Calculated properties

Q: What does r2SCAN give for an In atom (bonded to 4 O; 2.72 Å from the defect) at an O vacancy holding two H (charge 0; as two H on metals; the missing O was bonded to 1 In, 1 Ga and 1 Zn; nearest metals Ga at 1.7 Å, Zn at 1.8 Å, In at 2.7 Å, Zn at 2.8 Å and In at 3.5 Å) in InGaZnO₄ (amorphous, low density, 5.24 g/cm³) (remark: not checked against measurements; a learned potential made the glass; with the core hole its sign may differ)?
A: The initial-state indium 1s core-electron binding energy minus its mean value in the film without defects is 0.81 eV and the initial-state contribution to the In 1s binding energy shift, referenced to the same atom with no defect present is 0.73 eV.